Crystal & Space group & System & Method & ε$_{zz}$ (z normal to the (0001) plane) [%] \\
\hline
In$_3$Al$_2$P$_5$ & R3m, rhombohedral & (0001) in-plane biaxial strain of +1.2% & PBE & -0.629 \\
hexagonal close-packed elemental ruthenium & - & (0001) in-plane biaxial strain of +0.75% & r2SCAN & -0.427 \\
B$_2$AsSb & P3m1, trigonal & (0001) in-plane biaxial strain of -1.6% & PBE & 0.272 \\
Cd$_6$Te$_5$Se & P31m, trigonal & (0001) in-plane biaxial strain of +2.4% & PBE & -1.750 \\
w-boron nitride & - & (0001) in-plane biaxial strain of -0.75% & PBE & 0.087 \\
LaIr$_3$Si$_2$ & P6/mmm, hexagonal & (0001) in-plane biaxial strain of -2% & PBE & 1.464 \\
Mo$_6$Co$_7$ μ phase & - & (0001) in-plane biaxial strain of -0.8% & PBEsol & 0.507 \\
Hf3CN2 & P-3m1 & -1.6% biaxial strain in the (0001) plane & PBE & 1.089 \\